Computed values

- monoclinic ScGaN2 (Cm): PET-OMAD-S (machine-learned potential) (remark: doubtful: the cell and its end members may not have kept one structure) alloy formation enthalpy from the P63mc parent compounds GaN and ScN 140.1 meV/atom